YMgNO in Pca2_1, No. 29, cell parameters taken from MgLaNO by OFR2 (remark: doubtful) -> direction-averaged hole mass mh (harmonic mean) 0.809 mₑ